Computed values

An O atom (bonded to 1 In and 2 Ga; to 2 In and 2 Ga without the defect; 3.15 Å from the defect) at interstitial H (charge +1; as a hydroxyl; nearest metals Ga at 2.3 Å, Ga at 2.5 Å, In at 2.7 Å, In at 2.8 Å and Ga at 3.3 Å) in amorphous In-Ga-O with In:Ga = 1:1 was studied in r2SCAN meta-GGA (remark: not checked against measurements; a learned potential made the glass; includes a lasting rearrangement of the glass; without the cell's charged background, about 0.2 eV higher per unit of positive charge; with the core hole its sign may differ), where its ΔEB(O 1s, initial state) with respect to the pristine-film O average equals -0.35 eV and its ΔEB(O 1s, initial state) with respect to the same site in the defect-free cell equals -0.25 eV. Within HSE06 on r2SCAN geometries, an O atom (bonded to 2 In and 1 Ga at 1.83 to 2.18 Å) in amorphous multicomponent oxide with In, Ga and Zn cations in a mole ratio of 2:3:1 (no defects, quench #5) (remark: such values missed their lab check; a learned potential made the glass) is found to have a C_Q (e²qQ/h) of ¹⁷O of 4.35 MHz. Within HSE06 ΔSCF on r2SCAN geometries, the Sr-C pair (Sr_Zr–C_O) in baddeleyite (zirconium(IV) oxide) (charge -2, on the O site with 4 Zr at 2.15 to 2.27 Å, atom: O with 2 Zr at 1.96 to 2.07 Å and 1 Sr at 2.35 Å, 2.3 Å from the defect) (remark: such values missed their lab check) is found to have an O 1s core-level shift relative to the same site in the perfect crystal of -0.97 eV and an O 1s core-level binding energy shift relative to the average over O sites in the perfect crystal of -1.22 eV. Within r2SCAN-D4/SMD//B3LYP-D4 with 12 explicit outer waters, the reaction [Te(C3H2O4)(OH)5]⁻ + C3H4O4 ⇌ [TeO(C3H3O4)2(OH)3]⁻ + H2O in aqueous solution (ligand, in any protonation state: malonate) (remark: not checked against measurements, and ωB97M-V/SMD's mean absolute error on binding constants is 2.5 log units) is found to have a log_10 K (25 °C) of -3.9. Within HSE06 on r2SCAN geometries, a Ga atom (bonded to 4 O; to 5 O without the defect; 1.96 Å from the defect) at an O vacancy (charge 0; the missing O was bonded to 3 Ga; nearest metals Ga at 1.4 Å, Ga at 1.6 Å, Ga at 2.0 Å, Zn at 3.4 Å and Ga at 3.5 Å) in amorphous Ga-Zn oxide (Ga:Zn = 2:1) (remark: such values missed their lab check; a learned potential made the glass) is found to have a ⁷¹Ga quadrupole coupling C_Q (eQV_zz/h) of 38.6 MHz. A surface Ga atom (bonded to 2 As, and to O of the adsorbate; 1.1 Å below the adsorbate-free surface's top heavy atom) beside reacted O3 (split into O2 (on As and Ga) and O (on As and Ga)) on clean (110) surface of In0.5Ga0.5As (at a coverage of 0.69/nm²) was studied in HSE06 ΔSCF on r2SCAN+rVV10 geometries (remark: its lab check passed, but had no case like this; the alloy is an ordered stand-in; other products may be lower), where its XPS chemical shift of Ga 2p3/2 from the substrate component equals 0.52 eV. Within r2SCAN meta-GGA, N-site C at the Σ5 (210)[001] symmetric tilt grain boundary of cubic rock-salt TiN (N substitutional site, 1.0 Å off the boundary plane, 1 solute/0.80 nm²) (remark: not checked against measurements) is found to have a segregation energy relative to a substitutional site in bulk TiN (negative = favorable segregation) of 0.39 eV. An N atom (bonded to 2 C and Si, and to Si of the surface) of intact adsorbed SiH3(NEt2) on bare NiSi (010) substrate (Pnma axes, b < a, c) (at a coverage of 0.89/nm²) was studied in r2SCAN ΔSCF on r2SCAN+rVV10 geometries (remark: its lab check passed, but had no case like this; the thin slab distorts; the surface is metastable, as it has a lower form), where its N 1s BE (vs. EF, one-point calibration to experiment) equals 399.85 eV. the reaction SiH4* → SiH3* + H* on Mo(110) precovered with 6.2 I per nm² (1.12 nm² cell) was studied in harmonic transition-state theory on rev-vdW-DF2 (remark: this method missed its lab check on clean surfaces' barriers; an adsorbed state may be short-lived; the saddle is mainly another motion than the bond's breaking), where its base-10 logarithm of the per-site reverse rate constant in s⁻¹ at 300 °C and unit coverages equals 2.1. Within r2SCAN on r2SCAN+rVV10 geometries, a free-standing (10-10) film of 6 cation layers cut from wurtzite (P63mc) ZnO (2×1 cell, bare, doped with 2 N for O and 1 O vacancy per 34 Å² cell, dopants in the middle layers) (remark: not checked against measurements; unsure, as the film's gap is nearly or fully closed in r2SCAN+rVV10) is found to have an E_sol (NH3 in, H2O out) of 2.949 eV per N and a magnitude of the change in the vacuum-level step ΔE_vac due to doping of 1.01 eV. An N atom (in C7H18NSi, which has no bond to the surface; bonded to H, 2 C and Si; donating an H bond to O) of reacted trimethyl(pyrrolidino)silane (turned into C7H18NSi (with H from the slab, with no bond to the surface)) on OH-terminated anatase TiO2(001) (4.7 terminal OH nm⁻²) (at a coverage of 0.78/nm²) was studied in r2SCAN ΔSCF on r2SCAN+rVV10 geometries (remark: its lab check passed, but had no case like this; the real surface's full reconstruction is left out; other products may be lower), where its N 1s core ionization energy (relative to the vacuum level of the surface with no adsorbate, calibrated using one experimental peak) equals 406.32 eV. Within r2SCAN with HSE06 band edges, a Cu-for-Zr substitution (Cu_Zr) in ZrSiO4 (zirconium(IV) silicate) (#141) (remark: this method missed its lab check on levels) is found to have a zero-phonon line for electron capture in charge state -1 of 4.34 eV, a Franck–Condon shift for electron capture at charge -1 of 0.93 eV, an average vibrational quantum for electron capture by a centre of charge -1 of 71 meV, a lower bound on the Huang–Rhys factor S for electron capture in charge state -1 of 13.0, a configuration-coordinate crossing-point barrier for electron capture by the -1 charge state of 3.16 eV and a free-to-bound emission linewidth at 300 K (electron capture in charge state -1) of 0.64 eV. Within TASK on r2SCAN+rVV10 geometries, a shorted capacitor of wurtzite Al0.67Sc0.33N (0001) on Pt(111) and under W-ended WN(0001) (8 cation planes thick, ordered alloy with zigzag chains of the rarer cation, fcc Pt and NiAs-type WN strained to fit the film, abrupt single-domain model, polarized toward the top interface) (remark: not checked against measurements) is found to have an electric field in the film perpendicular to the interfaces (positive in the polarisation direction) of -2.3 MV/cm. Within binary-encounter-Bethe (BEB) theory on G0W0 levels//ωB97X-D3(BJ), gaseous MoHF5 (name: pentafluorohydridomolybdenum) (remark: not checked against measurements) is found to have a total ionization cross section at an incident electron energy of 15 eV of 0.0971 Å², a total ionization cross section at an incident electron energy of 20 eV of 1.47 Å², a total ionization cross section at an incident electron energy of 30 eV of 4.66 Å², a total ionization cross section at an incident electron energy of 50 eV of 8.05 Å², a total ionization cross section at an incident electron energy of 70 eV of 9.56 Å² and a total ionization cross section at an incident electron energy of 100 eV of 10.3 Å². Within a collision-limit estimate on r2SCAN-D4//PBE0-D3(BJ), the gas-phase reaction [Li(OMe)]2 → 2 Li(OMe) (remark: not checked against measurements) is found to have an upper-limit estimate of log10(k∞ / s⁻¹) at T = 400 °C of -1.3. Within r2SCAN ΔSCF on r2SCAN+rVV10 geometries, a surface O atom (bonded to 2 Sn, and to Ga of the adsorbate; 0.7 Å below the adsorbate-free surface's top heavy atom; one of 2 alike) beside the adsorbed product of the step O-H* + O-GaMe2* → (O)2GaMe* + CH4 (earlier: GaMe3 binds at O-H and loses Me as CH4) on hydroxylated rutile SnO2(110), with 4.7 terminal OH and 4.7 bridging OH per nm² (coverage 0.78 per nm²) (remark: its lab check passed, but had no case like this; the product may have lower forms) is found to have an O 1s core ionization energy (relative to the vacuum level of the surface with no adsorbate, calibrated using one experimental peak) of 535.40 eV, a XPS chemical shift of O 1s from the substrate component of -0.60 eV, an initial-state component of the O 1s binding energy shift with respect to the substrate line of -0.61 eV and a core-hole screening contribution to the O 1s BE shift relative to the substrate signal of 0.01 eV. Within r2SCAN meta-GGA, an O vacancy in amorphous In-Ga-Sn-Zn oxide (In:Ga:Sn:Zn = 2:1:1:2) (averaged over sites) (remark: a learned potential made the glass; not checked against measurements) is found to have a lowest single-hop vacancy migration barrier, charge +2 of 0.59 eV. N2 adsorbed on Si(111), with one Cl on each top Si atom (coverage 0.87 per nm², intact) was studied in ωB97M-V//r2SCAN+rVV10 (remark: not checked against measurements), where its adsorbate binding energy Eb (more negative = stronger binding) equals -0.09 eV. Cu/Nb(100) (single adatom) was studied in transition-state theory on r2SCAN+rVV10 (remark: this method missed its lab check on barriers), where its hopping rate per path in the easiest direction at 25 °C equals 1.6 s⁻¹, its hopping rate per path in the easiest direction at 100 °C equals 470 s⁻¹, its hopping rate per path in the easiest direction at 250 °C equals 300000 s⁻¹ and its hopping rate per path in the easiest direction at 400 °C equals 1.1e+07 s⁻¹. An O atom (bonded to 3 In at 2.01 to 2.29 Å) in amorphous multicomponent oxide with In, Ga and Zn cations in a mole ratio of 4:1:1 (no defects, quench #7) was studied in r2SCAN meta-GGA (remark: such values missed their lab check; a learned potential made the glass), where its C_Q (e²qQ/h) of ¹⁷O equals 5.35 MHz and its quadrupolar asymmetry equals 0.84. Within r2SCAN+rVV10 on r2SCAN geometries, Ir_i in amorphous GeSe (q = -1, EF = Eg/2 above the VBM, average of the lowest-energy sites of all cells) (remark: not checked against measurements; a learned potential made the glass) is found to have a solution energy referenced to bulk Ir of -0.59 eV and a dissolution energy with respect to a free Ir atom of -8.16 eV. Within DFT-LDA, antipolar orthorhombic (Pbca) ZrO2 with Al on 3.12% of the cation sites and Cl on 1.56% of the anion sites (stress-free, one quasi-random Zr31AlO63Cl cell) (remark: not checked against measurements) is found to have a theoretical band gap Eg (counting any defect levels) of 3.56 eV. Within B3LYP-D4/C-PCM, the aqueous oxidation of the Si-B bond of SiH2(OH)-BH3⁻ (a cluster model of boron-doped silicon) by H2O2 with HF (3 further explicit waters, etchant at 1 mol/L, its parts already together, one-step oxidation) (remark: this method missed its lab check; another of the molecules may react from a side branch more easily; B3LYP-D4 and ωB97M-V disagree, so the saddle may be misplaced) is found to have a Gibbs energy change at 25 °C on going from the structure at the foot of the ωB97M-V barrier to the one at its top of 100.3 kJ/mol. Within r2SCAN ΔSCF on HSE06 geometries, an N atom (bonded to 2 Al at 1.88 to 1.97 Å, 1 Si at 1.93 Å and 1 Ga at 2.12 Å; 3.3 Å from the defect's centre; 0.4 Å into the Al0.25Ga0.75N from the interface at the N face (000-1) of Al0.25Ga0.75N) at an N vacancy (charge +1; 3.3 Å into the Al0.25Ga0.75N from the interface at the N face (000-1) of Al0.25Ga0.75N) in a stack of Si3N4 on polar-face Al0.25Ga0.75N (remark: atoms' shifts narrowly missed their lab check; one small model of the interface) is found to have a change in the same atom's N 1s binding energy on introducing the defect of 0.49 eV.